bare W(110), MoCl5 adsorbed on a full inhibitor layer of iodoethane (bound by EtI → C2H4* + I* + ½ H2; 2.7 per nm²), less one molecule per cell,, 1.48 nm² cell by r²SCAN+rVV10 (remark: the inhibitors move aside, over an unknown barrier; the reference layer relaxed to a lower form) => closest Cl···W contact, Cl of the molecule to W of the surface 2.43 Å, closest Mo···W contact, Mo of the molecule to W of the surface 2.55 Å, Δz of the precursor's Mo from the undisturbed layer's top heavy atom, positive above it 0.0 Å, total Bader charge of the adsorbed molecule -1.75 e